- monoclinic TiPN$_3$ (#15): DFT-HSE06 calculated E$_{gap}$ 1.66 eV
- tetragonal Cs$_3$TcF$_7$ (#127): DFT-HSE06 calculated E$_{gap}$ 4.48 eV